Relaxed structures from a DFT study of interstitial H near the interface of amorphous Al2O3 on monolayer WSe2

They can include metastable forms and reference structures, such as a clean host or a free molecule. Learned potentials proposed many of the starting structures, and made any amorphous part.

A periodic cell (Al128H17O200Se64W32, charge -1), relaxed in HSE06+D3(BJ):
441
Lattice="13.1978 11.4296 0 -13.1978 11.4296 0 0 0 19.3007" pbc="T T T"
Se -7.889 9.104 1.631
Se -9.538 11.966 1.64
Se 0.332 17.66 1.647
Se 3.652 17.653 1.623
Se -1.308 20.538 1.64
Se 1.999 20.524 1.625
Se 0.358 0.529 1.66
Se -1.315 3.424 1.729
Se 1.993 3.396 1.666
Se -6.238 6.232 1.65
Se 0.325 6.243 1.699
Se 3.638 6.23 1.652
Se 6.95 6.237 1.655
Se -2.951 6.257 1.715
Se -4.587 9.108 1.66
Se -1.299 9.096 1.69
Se 1.937 9.055 1.717
Se 5.29 9.096 1.655
Se 8.594 9.108 1.651
Se 0.358 11.94 1.681
Se -6.233 11.969 1.662
Se -2.939 11.97 1.687
Se 3.646 11.953 1.662
Se 6.951 11.962 1.666
Se 10.248 11.977 1.673
Se -7.892 14.815 1.665
Se -4.601 14.824 1.683
Se -1.312 14.84 1.716
Se 1.997 14.804 1.657
Se 5.302 14.8 1.664
Se 8.594 14.823 1.688
Se -2.959 17.684 1.69
W 0.357 2.436 3.328
W -4.61 5.294 3.34
W 1.996 5.29 3.328
W 5.295 5.292 3.313
W -6.252 8.146 3.294
W 3.644 8.125 3.308
W 6.944 8.145 3.304
W -2.957 8.165 3.34
W -11.182 11 3.286
W -7.895 11.007 3.297
W -4.6 11.007 3.326
W -1.29 11.003 3.338
W 2.008 10.991 3.32
W 5.296 11.002 3.313
W 8.597 11.004 3.319
W 11.91 11.004 3.306
W -9.55 13.863 3.31
W -6.246 13.866 3.329
W -2.956 13.879 3.341
W 0.358 13.866 3.329
W 3.644 13.86 3.32
W 6.95 13.862 3.332
W 10.24 13.874 3.342
W -4.608 16.727 3.332
W -1.3 16.739 3.339
W 2 16.721 3.292
W 5.295 16.719 3.3
W -2.95 19.594 3.31
W 0.345 19.572 3.283
W 3.654 19.56 3.269
W -1.304 5.303 3.373
W 0.316 8.125 3.374
Se 0.38 0.517 4.935
Se -7.916 9.091 4.932
Se 3.645 17.671 4.942
Se 2.013 20.508 4.913
Se -1.295 3.376 5.001
Se 2.01 3.384 4.978
Se 0.357 6.217 5.02
Se 3.652 6.232 4.974
Se -6.271 6.253 4.962
Se -2.968 6.266 4.991
Se 6.937 6.251 4.967
Se -4.625 9.095 4.962
Se -1.32 9.113 5.007
Se 2.011 9.076 4.97
Se 5.288 9.09 4.954
Se 8.592 9.091 4.953
Se -9.543 11.953 4.953
Se -6.258 11.956 4.969
Se -2.944 11.971 4.976
Se 0.377 11.961 4.958
Se 3.655 11.957 4.974
Se 6.946 11.951 4.971
Se 10.263 11.956 4.962
Se -7.905 14.817 4.971
Se -4.608 14.827 4.995
Se -1.292 14.828 4.989
Se 2.005 14.834 4.97
Se 5.292 14.823 4.97
Se 8.588 14.819 4.998
Se -2.953 17.702 4.97
Se 0.365 17.68 4.959
Se -1.286 20.531 4.951
H 1.815 11.13 7.143
H -11.451 11.201 7.149
H 1.479 19.547 7.126
H 1.53 8.149 7.192
H -3.639 6.3 7.476
H -3.657 17.709 7.478
H -5.745 8.547 7.746
H 7.452 8.581 7.726
O -0.852 12.081 7.695
O 12.351 12.075 7.693
O -6.224 9.387 7.798
O 6.964 9.413 7.797
O -3.48 10.291 7.771
O 9.723 10.29 7.766
O -11.691 10.56 7.825
O 1.424 2.213 7.915
O 1.534 10.548 7.853
O 1.408 13.69 7.909
O -3.726 5.481 7.96
O 1.385 7.685 8.027
Al 10.643 11.842 8.041
O -3.735 16.9 7.981
O 1.365 19.1 7.976
O 6.869 6.111 8.134
Al -2.562 11.846 8.055
O 4.244 18.967 8.097
O -6.3 6.17 8.162
O 4.225 7.542 8.151
O -4.078 12.594 8.232
O 9.135 12.603 8.201
O -1.176 6.101 8.29
O -1.018 9.037 8.339
O -6.56 11.902 8.331
O 6.655 11.947 8.315
O -6.11 14.833 8.331
O 7.099 14.863 8.304
O -1.172 17.524 8.342
O -1.019 20.459 8.342
O -1.467 3.334 8.362
Al -5.147 10.91 8.387
Al 8.05 10.924 8.373
O -8.89 13.384 8.401
O 4.31 13.411 8.358
O -1.491 14.757 8.365
Al -0.203 2.222 8.46
O 4.397 4.742 8.523
Al -7.869 8.968 8.482
Al 5.331 8.96 8.514
Al -0.214 13.659 8.467
O 4.422 16.203 8.507
O -8.959 10.335 8.604
O 4.261 10.338 8.632
Al -0.159 10.633 8.597
Al -0.171 22.055 8.611
Al -0.292 7.446 8.699
Al -7.805 14.748 8.715
Al 5.403 14.766 8.68
Al -0.29 18.878 8.719
Al -2.241 4.817 8.827
Al -5.233 4.996 8.825
Al -5.248 16.403 8.835
Al 5.372 6.323 8.885
Al -2.252 16.239 8.85
Al 5.386 17.776 8.892
Al -8.123 11.869 8.995
Al 5.079 11.892 8.961
Al 2.639 13.486 9.045
Al 2.759 18.792 9.031
Al 2.759 7.414 9.137
Al -2.593 9.476 9.053
Al 10.603 9.477 9.052
Al -10.56 13.466 9.077
Al -4.918 13.791 9.123
Al 8.288 13.802 9.081
Al -10.722 10.312 9.379
Al 2.482 10.308 9.448
O -3.856 3.734 9.526
O -1.835 11.069 9.642
O 11.38 11.06 9.642
O -3.864 15.153 9.555
O 5.989 8.011 9.802
O -7.271 8.056 9.824
O 2.329 17.308 9.836
O 2.315 5.898 9.88
O -3.409 8.229 9.865
O -3.386 19.662 9.887
O 0.733 10.159 10.039
O -10.463 11.938 10.022
O 2.744 11.97 9.991
O 0.754 21.557 10.036
O -4.8 10.504 10.115
O 8.407 10.506 10.095
O -0.018 1.765 10.222
Al 3.601 4.655 10.176
O -0.032 13.196 10.224
Al 3.632 16.075 10.165
O 2.912 20.129 10.209
O 2.914 8.732 10.312
O 2.484 3.223 10.406
O 2.506 14.654 10.4
O 0.092 7.439 10.452
O -7.887 14.815 10.531
O 5.319 14.856 10.499
O 0.157 18.88 10.465
O -2.524 5.531 10.64
O 4.933 5.915 10.629
O 7.795 13.202 10.626
O 4.932 17.373 10.635
O -5.569 5.046 10.658
O -8.075 12.062 10.735
O 5.144 12.147 10.687
O -5.451 13.182 10.652
O -5.579 16.468 10.668
O -2.524 16.956 10.661
Al 1.02 6.032 11.145
Al -4.616 8.986 11.123
Al 8.581 8.984 11.12
Al -1.239 12.192 11.143
Al 11.989 12.183 11.149
Al 1.043 17.427 11.115
Al -3.931 4.459 11.223
Al -3.941 15.891 11.249
O 0.085 4.491 11.256
Al -2.468 7.279 11.264
Al -0.032 9.24 11.344
O 0.102 15.904 11.263
Al -2.461 18.705 11.286
Al -4.621 11.736 11.449
Al 8.604 11.736 11.43
Al 0.018 20.661 11.38
Al 0.924 2.84 11.487
Al -7.41 7.703 11.499
Al 5.789 7.68 11.477
Al -7.045 13.261 11.546
Al 6.207 13.281 11.507
Al 0.951 14.224 11.501
Al 3.573 12.116 11.619
O 10.28 12.39 11.65
Al -7.167 16.195 11.582
Al 6.043 16.21 11.565
O -1.749 8.895 11.678
Al -9.649 12.044 11.666
O -2.948 12.392 11.657
O -1.696 20.306 11.706
O -4.079 7.475 11.967
O 6.955 8.939 11.993
O -6.249 8.951 12.013
O -4.068 18.906 11.98
Al 3.023 20.101 12.001
O -2.725 3.502 12.151
Al -1.443 4.749 12.169
Al 3.008 8.76 12.236
O -0.586 10.868 12.235
O -2.729 14.93 12.168
Al -1.434 16.164 12.171
O -0.535 22.288 12.238
O 3.703 10.476 12.305
O -9.558 10.364 12.393
O 2.024 6.215 12.512
O 1.229 8.876 12.481
O -4.092 10.117 12.493
O 9.127 10.123 12.462
O 7.103 11.896 12.518
O -11.284 12.435 12.547
O 1.878 12.521 12.479
O 2.074 17.678 12.463
O 1.344 20.321 12.544
O -0.597 1.873 12.629
O -6.719 6.388 12.616
O 6.472 6.366 12.623
O -1.498 6.5 12.637
O -8.773 7.817 12.629
O 4.446 7.781 12.58
O -6.109 11.875 12.56
O -0.626 13.301 12.637
O -6.573 14.733 12.637
O 6.635 14.743 12.608
O -1.475 17.921 12.645
O -8.851 13.332 12.784
O 4.33 13.384 12.764
O 1.833 3.466 13.041
O 4.545 4.79 13.018
O 1.839 14.94 13.046
O 4.564 16.231 13.002
O -4.424 5.128 13.104
Al -5.06 6.767 13.144
Al -2.319 10.049 13.059
Al 10.876 10.036 13.059
O -4.43 16.555 13.111
Al -5.074 18.194 13.137
Al -2.575 13.376 13.228
Al 10.629 13.382 13.212
Al 0.353 11.963 13.435
Al 0.359 0.535 13.461
Al -5.762 9.691 13.587
Al 7.381 9.68 13.581
Al 2.686 5.138 13.712
Al 2.684 16.576 13.693
O -0.931 4.309 13.815
Al 5.027 6.518 13.793
Al 2.775 13.437 13.85
O -4.435 13.663 13.786
O 8.77 13.661 13.762
Al 7.97 15.213 13.839
O -0.933 15.738 13.824
Al 5.054 17.918 13.789
Al -10.417 13.414 13.871
Al -7.968 14.675 13.903
Al 5.229 14.669 13.876
Al -5.234 15.218 13.863
O 10.863 11.545 14.037
O -2.37 11.552 14.046
Al -9.198 10.408 14.116
Al 4.001 10.424 14.056
Al -5.655 12.46 14.134
Al 7.546 12.457 14.102
Al 1.236 9.001 14.231
Al 0.534 3.576 14.348
Al -1.335 7.112 14.26
O -5.249 8.062 14.331
O 7.928 8.058 14.32
O 2.958 9.048 14.258
Al -1.339 18.534 14.27
Al 1.228 20.444 14.279
O -2.155 8.737 14.36
Al 0.54 15.027 14.358
O -2.165 20.154 14.358
O 5.664 10.022 14.502
O -7.566 9.997 14.599
O 0.561 10.594 14.653
O 7.996 10.908 14.747
O 0.543 22.017 14.691
O 0.986 1.892 14.838
O 3.614 6.22 14.838
O -10.269 9.137 14.823
O -5.221 10.908 14.789
O -9.812 11.918 14.845
O 3.37 11.931 14.783
O 0.996 13.338 14.82
O -6.608 15.774 14.84
O 6.604 15.772 14.82
O 3.626 17.652 14.815
O 3.704 3.223 14.934
O 0.268 7.668 14.885
O -7.015 13.273 14.916
O 6.186 13.277 14.879
O 3.707 14.675 14.921
O 0.263 19.117 14.924
O -2.162 2.355 14.961
O 1.466 4.912 15.023
O -2.161 13.783 14.984
O 1.458 16.389 15.014
Al -1.927 4.096 15.311
Al -1.926 15.524 15.32
O -2.038 5.983 15.439
O -7.287 6.977 15.428
O 5.879 7.018 15.445
O -2.035 17.413 15.454
Al -2.49 12.112 15.732
Al 10.699 12.118 15.718
O -3.697 4.215 15.941
O -3.707 15.647 15.93
Al -5.551 7.682 16.069
Al 7.614 7.674 16.056
Al -2.522 8.985 16.113
Al -2.574 20.412 16.097
O -0.339 3.643 16.24
O -0.316 15.071 16.235
Al 4.42 6.545 16.347
Al 5.831 10.177 16.276
Al 4.467 17.896 16.322
Al -7.358 10.199 16.367
O -4.16 12.664 16.43
O 9.033 12.668 16.407
O -3.699 7.753 16.509
O -3.193 10.505 16.535
O 9.985 10.512 16.513
Al 0.32 10.605 16.469
Al -4.885 10.951 16.532
Al 8.294 10.951 16.498
O -0.869 11.968 16.508
Al 3.288 11.967 16.545
O 12.308 11.995 16.53
Al -6.54 16.187 16.534
Al 6.7 16.174 16.515
O -3.731 19.173 16.494
Al 0.259 22.049 16.513
Al 0.346 1.893 16.631
Al -10.102 9.005 16.635
Al -9.917 11.999 16.611
Al 0.342 13.301 16.604
Al -3.48 17.403 16.646
Al 3.685 3.542 16.688
Al 0.957 4.849 16.693
Al -3.456 5.977 16.65
Al 0.347 7.851 16.679
Al -7.054 13.243 16.685
Al 6.141 13.232 16.65
Al 3.698 14.955 16.68
Al 0.963 16.296 16.694
Al 0.245 19.283 16.742
O -5.349 6.022 16.842
O -0.904 9.11 16.845
O 1.527 9.199 16.83
O -5.952 9.259 16.804
O 7.238 9.264 16.762
O 4.151 10.41 16.784
O -5.371 17.45 16.841
O -9.061 10.431 16.933
O -0.983 20.546 16.864
O 4.893 4.863 16.964
O 6.65 11.615 17.006
O 1.593 11.973 17.018
Al -4.164 14.296 17.014
Al 9.037 14.289 17.013
O 4.93 16.263 16.962
O 1.407 20.643 16.975
O -6.535 11.628 17.064
O -11.621 11.972 17.051
O 4.391 13.331 17.1
O -8.805 13.351 17.139
O -5.987 14.586 17.23
O 7.215 14.571 17.212
O 2.098 3.674 17.341
O 3.811 19.077 17.326
O 0.498 6.33 17.427
O 2.136 15.169 17.351
O 0.438 17.75 17.442
O 3.852 7.629 17.494
Al 3.129 9.158 17.625
O -2.607 5.539 18.125
O -2.623 16.974 18.121
H -1.709 5.875 18.185
O -2.923 14.346 18.243
H -1.714 17.285 18.156
O -2.929 2.909 18.252
O -0.291 2.203 18.4
H -1.271 2.42 18.393
H -2.728 3.863 18.401
O -0.269 13.617 18.384
H -1.243 13.847 18.389
H -2.727 15.299 18.397
H 0.162 2.852 18.948
H 0.201 14.258 18.928
H 3.076 9.887 19.022
